## CaAg2SnSe4 (I-42m), on the lattice of CaAg2SnS4
EV93 results
calculated smallest direct gap: 1.403 eV